At the r2SCAN+U level, PaCrLi4O6 (space group No. 5) shows an elastic constant C11 of 219 GPa, an elastic constant C12 of 80.9 GPa, an elastic constant C13 of 41.6 GPa, an elastic constant C22 of 173 GPa, an elastic constant C23 of 42.0 GPa and an elastic constant C33 of 168 GPa.
At the r2SCAN+rVV10 level, CsYSeO3Cl2 (space group No. 14) shows an elastic constant C46 of -3.1 GPa.